Calculated properties

Formula & Case & Theory & Remark & Quadrupole coupling eQVzz/h of ⁶⁹Ga [MHz] & Net spin on the atom (in its Voronoi cell) [electrons] \\
\hline
wurtzite GaN & $\mathrm{Li_{Ga}}$–$\mathrm{P_{N}}$ pair, charge +1, spin 1/2, about C1 symmetry, nucleus: Ga with 4 N at 1.93 to 1.99 Å, 3.01 Å from the atom with the most spin & r2SCAN on HSE06 geometries & this charge is never the stable one & 16.0 & 0.004 \\
monoclinic Ga$_{2}$O$_{3}$ & $\mathrm{Ca_{Ga}}$–$\mathrm{Cl_{O}}$ pair, charge +2, spin 1, on the Ga site with 4 O at a mean 1.84 Å and the O site with 3 Ga at a mean 1.91 Å, about C1 symmetry, nucleus: Ga with 6 O at 1.88 to 2.07 Å, 3.89 Å from the atom with the most spin & PBEsol on HSE06 geometries & - & -26.5 & -0.007 \\